compound; symmetry; case; theory; remark; result
diamond-cubic Ge; -; S_{Ge}-Sn_{Ge}, N↑ − N↓ equivalent to 1 μB at q = +1 and 0 μB at q = 0; HSE06 + one-dimensional multiphonon theory; "it has rearranged away from the named sites; one vibration describes it poorly; such values missed their lab check badly, and real capture can be far faster"; "direct multiphonon capture cross-section at 300 K (hole capture at charge 0) 5.9e-15 cm²; direct multiphonon capture cross-section at 150 K (hole capture at charge 0) 2.3e-15 cm²; direct multiphonon capture cross-section at 450 K (hole capture at charge 0) 6.9e-15 cm²; direct multiphonon capture coefficient at 300 K (hole capture at charge 0) 1.1e-07 cm³/s; activation energy of the capture cross-section near 300 K (hole capture at charge 0) 0.02 eV"
MgO; Fm-3m; F on O's site next to Ti on Mg's site, charge 0, spin 3/2, about Cs symmetry, nucleus: O with 6 Mg at 2.10 to 2.13 Å, 3.58 Å from the atom with the most spin, mean of 2 alike; PBEsol on HSE06 geometries; -; "isotropic ¹⁷O hyperfine coupling a -8.88 MHz; axial ¹⁷O hyperfine coupling b (A∥ = a + 2b) -0.43 MHz; quadrupole coupling eQVzz/h of ¹⁷O 0.40 MHz; net spin on the atom (in its Voronoi cell) 0.013 electrons"
amorphous In-Zn mixed oxide with a molar In-to-Zn ratio of 5:1; -; "In atom (bonded to 6 O; 2.57 Å from the defect) at an O vacancy (charge +2; the missing O was bonded to 4 In; nearest metals In at 2.4 Å, In at 2.4 Å, In at 2.5 Å, In at 2.6 Å and Zn at 3.7 Å)"; r²SCAN; "not checked against measurements; a learned potential made the glass; without the cell's charged background, about 0.2 eV higher per unit of positive charge; with the core hole its sign may differ"; "initial-state In 1s binding-energy shift (relative to its element's mean in the defect-free film) 0.23 eV; initial-state In 1s binding-energy shift (relative to the same atom without the defect) 0.21 eV"
non-crystalline In2O3; -; "O atom (bonded to 4 In; 3.16 Å from the defect) at interstitial H (charge -1; as H on metal; nearest metals In at 1.9 Å, In at 2.7 Å, In at 2.9 Å, In at 3.1 Å and In at 3.2 Å)"; r²SCAN; "not checked against measurements; a learned potential made the glass; usually not the lowest form at this charge; without the cell's charged background, about 0.2 eV higher per unit of positive charge; with the core hole its sign may differ"; "initial-state O 1s binding-energy shift (relative to its element's mean in the defect-free film) 0.01 eV; initial-state O 1s binding-energy shift (relative to the same atom without the defect) -0.06 eV"
amorphous Ga-Zn oxide (Ga:Zn = 2:1); -; "O atom (bonded to 1 Ga and 3 Zn; 3.96 Å from the defect) at interstitial H (charge -1; as a hydroxyl; nearest metals Zn at 2.3 Å, Ga at 2.4 Å, Ga at 2.5 Å, Ga at 2.7 Å and Ga at 2.8 Å)"; HSE06 on r²SCAN geometries; "such values missed their lab check; a learned potential made the glass; metals trap two of the electrons; includes a lasting rearrangement of the glass"; quadrupole coupling C_Q of ¹⁷O -2.82 MHz
an O vacancy with added 2 H near the interface of amorphous La2O3 on amorphous SiO2; -; 1.8 Å into the amorphous La2O3 from interface 1; HSE; "one site in one model; a metastable level; the passivant doesn't stay bonded at the defect; the defect moves or rebonds away from this site; includes a wider rearrangement of the stack; an unsure charge correction; its depth differs with its charge; this method missed its lab check"; transition level above valence band of amorphous La2O3 (+4/+3) 4.11 eV
dissociation of adsorbed Si2H6 into 2 SiH3* on Si-terminated tetragonal MoSi2(112) precovered with 6.5 Br atoms nm⁻²; -; cell cross-section 1.24 nm^2; harmonic transition-state theory on optB88-vdW//rev-vdW-DF2; "the same calculation in rev-vdW-DF2 missed its lab check on clean surfaces' barriers; the surface itself rearranges; the layer has a lower arrangement that the search missed; DFT didn't follow the whole path"; "log10 of the forward rate constant in s⁻¹ (200 °C) -8.9; log10 of the forward rate constant in s⁻¹ (300 °C) -5.5; log10 of the forward rate constant in s⁻¹ (400 °C) -3.1"
SiO2-covered Si3N4; -; "Si atom (bonded to 3 N at 1.80 to 2.12 Å; 3.4 Å from the defect's centre; 6.3 Å into the amorphous Si3N4 from the other interface) at an N vacancy (charge -2; spin moment 1 μB; 4.6 Å into the amorphous Si3N4 from the interface) in a stack"; PBEsol ΔSCF on HSE06 geometries; "atoms' shifts narrowly missed their lab check; one small model of the interface; atoms move off their sites; the frozen core made Si's shifts 12% too large in test molecules"; "initial-state part of the Si 2p shift (relative to the same atom without the defect) -2.17 eV; final-state (screening) part of the Si 2p shift (relative to the same atom without the defect) -0.23 eV"
copper-doped CdTe (F-43m) with a dopant concentration of 9.0×10²⁰ atoms/cm³ (6.25% of the cadmium replaced); -; ordered neutral dopants, r2SCAN+rVV10 lattice parameters of the pristine host, spin-orbit coupling neglected; r²SCAN; the same calculation in HSE06 missed its lab check; "rise of the absorption edge (undoped host with as many holes in rigid bands) 0.386 eV; optical effective mass (undoped host with as many holes in rigid bands) 0.637 m_e; unscreened plasma energy (undoped host with as many holes in rigid bands) 1.40 eV"
CH3OH* dissociation to CH2OH* + H* on CO/Mo(110) with 7.1 CO species/nm²; -; cell cross-section 1.12 nm^2; rev-vdW-DF2; -; "C-H distance in the transition state (breaking bond) 1.57 Å; magnitude of the transition state's imaginary frequency (rigid slab) 905 cm-1; net Bader charge on the adsorbate in the transition state -0.23 e; zero-point correction to the forward barrier -0.16 eV"
Si-I; -; Ge_{Si}-Te_{Si}, charge +1, spin 1/2, about C3v symmetry, nucleus: Te with 3 Si at 2.63 to 2.64 Å and 1 Ge at 2.73 Å, part of the defect, 2.73 Å from the atom with the most spin; HSE; "probably depends on the cell's size; sensitive to the k-mesh; the isotropic part lacks core polarization; in a test radical the isotropic part was over 25% off the all-electron value"; "isotropic ¹²⁵Te hyperfine coupling a -3526 MHz; axial ¹²⁵Te hyperfine coupling b (A∥ = a + 2b) 2.92 MHz"
TiSi; Pnma; Zr on Ti's site; optB86b-vdW on r²SCAN geometries; not checked against measurements; solution energy (against bulk Zr and bulk Ti) -0.05 eV
adsorbate-free CoSi2(111) cut to expose an intact Si-Co-Si sandwich layer; -; "Cl atom (bonded to W, and to Si of the surface; one of 2 alike) of intact adsorbed WOCl4, adsorbate coverage of 0.91 per nm²"; r²SCAN ΔSCF on r²SCAN+rVV10 geometries; "its lab check passed, but had no case like this; partly dissociated, with a bond stretched by over 18%; at best metastable, as a reacted form is lower"; core-level Cl 2p3/2 binding energy (from the Fermi level, calibrated to one measured line) 198.69 eV
(0001) surface of β-Si3N4 with 6.0 F/nm² and 6.0 NH/nm²; -; "O atom (bonded to C and Hf; accepting an H bond from N; one of 4 alike) of intact adsorbed Hf(OMe)4, adsorbate coverage of 0.67 per nm²"; r²SCAN+rVV10; at best metastable, as a reacted form is lower; "bond length O-C 1.41 Å; bond length O-Hf 1.97 Å; hydrogen-bond length from H to its acceptor (accepted from N) 2.01 Å; height above the adsorbate-free surface's top heavy atom 1.5 Å"
zircon-type HfSiO4; -; B_{Si}-Si_{Hf}, ground-state structure at each charge state q; HSE; "the pair may not be bound; not checked against measurements"; "change in formation energy at a hydrostatic volume change of -1.5% (charge -3, Fermi level at the valence band top) 116 meV; change in formation energy at a hydrostatic volume change of +1.5% (charge -3, Fermi level at the valence band top) -148 meV; change in formation energy at -2% biaxial strain in the (001) plane (charge -3, Fermi level at the valence band top) 166 meV; change in formation energy at +2% biaxial strain in the (001) plane (charge -3, Fermi level at the valence band top) -364 meV; change in formation energy at -1% strain under uniaxial stress along [100] in the most favourable orientation (charge -3, Fermi level at the valence band top) 46 meV; change in formation energy at +1% strain under uniaxial stress along [100] in the most favourable orientation (charge -3, Fermi level at the valence band top) -79 meV"
gaseous ZrI; -; name: zirconium monoiodide; binary-encounter-Bethe (BEB) theory on G0W0 levels//ωB97X-D3(BJ); "not checked against measurements; a ground state's spin is unsure"; "peak total electron-impact ionization cross section 13.4 Å²; electron energy at the peak of the ionization cross section 48 eV"
hydrolysis of the Si–O bond in the SiO2 cluster model Si(OSiH3)2(OH)-OH by H2O in aqueous solution; -; +3 explicit H2O, pure H2O, associative; ωB97M-V/SMD//B3LYP-D4; this method missed its lab check; "electronic energy of the third intermediate relative to the separated reactants (adduct) -9.4 kJ/mol; electronic energy of the fourth transition state relative to the separated reactants (Si-O breaks) -4.3 kJ/mol; electronic energy of the product complex relative to the separated reactants -42.3 kJ/mol"
HfZrO4; Pc; vacancy of O next to a vacancy of O, on the O site with 2 Hf + 1 Zr neighbours at a mean 2.11 Å and the O site with 2 Hf + 2 Zr neighbours at a mean 2.19 Å, net spin 0 μB at charge +2 and 1 μB at charge +1; HSE; such barriers missed their lab check, and real ones can be far lower; Marcus capture barrier (electron capture at charge +2) 0.07 eV
conversion of adsorbed CH3CH2I to adsorbed CH2CH2I plus adsorbed hydrogen on Ru(0001) covered beforehand by 1.3 DMBD per nm²; -; 1.59 nm² cell, dmbd: 2,3-dimethylbutadiene; harmonic transition-state theory on r²SCAN+rVV10//rev-vdW-DF2; "the same calculation in rev-vdW-DF2 missed its lab check on clean surfaces' barriers; may be too fast, as any rise to the separated fragments isn't counted; a reactant or product has no intact minimum; further bonds break past the saddle"; "log10 of the forward rate constant in s⁻¹ (200 °C) 11.9; log10 of the forward rate constant in s⁻¹ (300 °C) 12.1; log10 of the forward rate constant in s⁻¹ (400 °C) 12.2"
amorphous In-Zn mixed oxide with a molar In-to-Zn ratio of 2:1; -; "O atom (bonded to 2 In and 1 Zn; 2.91 Å from the defect) at an O vacancy holding one H (charge +1; as H on metal; the missing O was bonded to 3 In; nearest metals In at 2.1 Å, In at 2.2 Å, In at 2.5 Å, Zn at 3.1 Å and Zn at 3.1 Å)"; HSE06 on r²SCAN geometries; "such values missed their lab check; a learned potential made the glass"; quadrupole coupling C_Q of ¹⁷O 3.31 MHz
rhombohedral ZnInGaO4; R3m, #160; point defect Na_{Ga}, ordered model, q = -2, n_def = 1×10²⁰ cm⁻³, without phonon-carrier scattering; HSE06 (partly with r²SCAN force constants) + T-matrix and Boltzmann transport; "the same calculation in r2SCAN missed its lab check on dopants that give free carriers; the defect's scattering is probably a little low; the real, disordered material conducts heat much less well"; mean phonon-defect scattering rate from the force-constant change alone (1.5 THz) 2.0 ns⁻¹
gas-phase abstraction Cu(CH3NC(CH3)NCH3) + Cl → Cu(CH3NC(CH3)NCH2) + HCl; -; Me-amd: N,N'-dimethylacetamidinate; ωB97X-D3(BJ); -; "activation entropy at 298 K and 1 bar (from separated reactants, doublet path) -122.3 J/(mol K); zero-point contribution to the activation enthalpy (from separated reactants, doublet path) -12.6 kJ/mol"
Ni_4 cluster on monolayer MoTe2; -; lowest-energy 3D or upright configuration; r²SCAN+rVV10; an atom lies within the surface; "shortest Ni-Ni distance within the cluster 2.26 Å; shortest distance to a surface Te atom 2.34 Å; net Bader charge on the cluster -0.65 e; net Hirshfeld spin moment on the cluster 0.0 μB; adhesion energy against the free cluster frozen in this shape (positive if bound) 8.25 eV"
reaction of TaI5 with PH3 to form Ta(PH2)I4 and HI in the gas phase; -; -; CCSD(T)//ωB97X-D3(BJ); the same calculation in ωB97M-V missed its lab check on transition metals' reaction enthalpies; reaction enthalpy at 298 K 65.4 kJ/mol
reaction Cu(P(CH3)3)(Cp)* → Cu(Cp)* + P(CH3)3* on Al-terminated θ-CuAl2(001) precovered with 6.6 CH3 per nm²; -; cell cross-section 1.83 nm^2; r²SCAN+rVV10//rev-vdW-DF2; "the same calculation in rev-vdW-DF2 missed its lab check on clean surfaces' barriers; the surface itself rearranges; the layer rearranges into a higher form than its reference, and a lower one may exist; it binds differently on the clean surface"; energy of the transition state less that on the clean surface, both relative to the gas 1.71 eV
fluorinated monoclinic HfO2(-111) surface at a F coverage of 18.3 nm⁻²; -; ligand transfer F* + SiFCl3 → Cl* + SiF2Cl2, which hands Cl to a top Hf atom (originally bonded to 5 F and 3 O), 1.31 nm^2 surface supercell; r²SCAN+rVV10; "not checked against measurements; other bonds change too; the product has a lower form; the starting site has a lower form; the surface is metastable, as it has a lower form"; "reaction energy (from the separated reactants to the separated products) 0.74 eV; desorption energy of the gaseous product 0.88 eV"
α-Al2O3(0001) following HF adsorption on the bare surface to θ = 7.3 nm⁻²; -; 1.37 nm^2 surface supercell; RPBE//r²SCAN+rVV10; a rebuilt layer, which a real surface needn't reach; shift of the vacuum level from the unmodified surface (against the potential deep in the slab) 0.86 eV
A-type La2O3; -; point defect Y_{La}, charge +1, spin 1/2, about C1 symmetry, nucleus: O with 1 Y at 2.26 Å and 3 La at 2.38 to 2.52 Å, 2.96 Å from the atom with the most spin; HSE; -; "principal ¹⁷O hyperfine value (smallest in size) 2.22 MHz; principal ¹⁷O hyperfine value (middle in size) 2.39 MHz; principal ¹⁷O hyperfine value (largest in size) -25.4 MHz; core-polarization part of the isotropic ¹⁷O hyperfine coupling 7.88 MHz"
cubic OsSi; Pm-3m, #221; unsupported (100) film with a thickness of 3.09 nm, made, atomic layers: 21, termination: Si on both faces; RPBE on rescaled r²SCAN geometries; not checked against measurements; "excess energy over the bulk crystal (0 K, surplus atoms referred to diamond Si) 0.100 eV/atom; excess energy per nominal surface area (0 K, surplus atoms referred to diamond Si) 1.91 J/m²"
As dangling bond (backed by one Al, one Ga and one In) with added O near the interface of Al2O3 on As-terminated In0.5Ga0.5As(001); -; bottom As-terminated (001) In0.5Ga0.5As/Al2O3 interface #2, site 0.8 Å into In0.5Ga0.5As; HSE; "one site in one model; the defect moves or rebonds away from this site; the site was built around H, so may be tight; a lower structure may be missing; the passivant also bonds to other atoms; not checked against measurements"; "passivation reaction energy (negative if exothermic) exchanging atoms with O2 molecules (Fermi level at mid-gap of In0.5Ga0.5As) -3.13 eV; passivation reaction energy (negative if exothermic) from H2O, releasing H2 (Fermi level at mid-gap of In0.5Ga0.5As) -0.51 eV"
second transition state for Si–N bond breaking in aqueous SiBN etching by H2O with the aid of H3PO4 (cluster model Si(NH2)3-NHBH2); -; "3 further explicit waters, etchant at 1 mol/L, associative path; at this point: 2 H transfers"; B3LYP-D4/C-PCM; -; "Si-N distance (bond to the leaving group) 1.761 Å; magnitude of the imaginary frequency 528 cm-1"
adsorbate-free AlN(10-10); -; ordered monolayer of the carboxylic acid C12H22O2 (R-COOH → RCOO* + H*, R = undec-10-enyl, H* on a surface anion), molecular coverage 3.24 nm⁻², 1 per periodic cell; optB88-vdW on rev-vdW-DF2 geometries; not checked against measurements; reaction energy per molecule (from the uncoated surface and the gas, negative if favourable) -5.78 eV